formula  space group  system  functional  remark  defect formation energy E^f for a mid-gap Fermi level [eV]
LaSb₃Te₆  P2₁/m  Sn_Sb, crystallographic site 2e at (0.61, 0.25, 0.14), synthesis conditions most favoring the defect  r2SCAN+rVV10 with HSE06 band edges  -  0.05
B₂O₃-II  -  Si_B, optimal growth conditions for forming the defect  r2SCAN with HSE06 band edges  further charges may be stable  3.15
Mg₂ZnO₃  Cmc2₁  Li_Zn, optimal growth conditions for forming the defect  r2SCAN with HSE06 band edges  further charges may be stable  0.90
BaSi₇P₁₀  P1  V_Si, 1a site, fractional coordinates 0.49, 0.64, 0.52, growth limit where the defect forms most readily  r2SCAN with HSE06 band edges  further charges may be stable  1.48
Li₂ScIO₆  R3  V_O, 9b lattice site, (x, y, z) = (0.05, 0.68, 0.29), host decomposition phases as chemical reservoirs  r2SCAN with HSE06 band edges  further charges may be stable  2.46
anosovite-type Ta₃N₅  -  Ge_Ta, Wyckoff site 8f, x = 0, y = 0.13, z = 0.56, chemical potentials fixed by the decomposition phases  r2SCAN with HSE06 band edges  -  3.37
monoclinic Ga₂O₃  -  Ti_Ga, Wyckoff position 4i (0.34, 0, 0.19), at the chemical potential limit that most favours the defect  r2SCAN with HSE06 band edges  further charges may be stable  -0.97
Cu2HgSiTe3Se  Cm  F on Te's site, site 2a at 0.64 0 0.21, in the growth that favours it most  r2SCAN+rVV10 with HSE06 band edges  further charges may be stable  1.50
MgAs₄  P4₁2₁2  Sn_As, 8b position, fractional coordinates 0.07, 0.68, 0.8, optimal growth conditions for forming the defect  r2SCAN with HSE06 band edges  -  0.62
YScO2Se  P21/m  O vacancy, site 2e at 0.97 0.25 0.1, in the growth that favours it most  r2SCAN with HSE06 band edges  further charges may be stable  0.11
MgO  Fm-3m  La on Mg's site, in the growth that favours it most  r2SCAN with HSE06 band edges  further charges may be stable  2.45
PbTi3O7  P21/m  N on O's site, site 2e at 0.36 0.25 0.48, in the growth that favours it most  r2SCAN with HSE06 band edges  -  2.02